Formula  Space group  Method  Calculated smallest direct band-gap energy E_g,dir [eV]
LiO3  P42nm  r²SCAN  1.41
HgTa2O6  P42/mnm  HSE06  3.99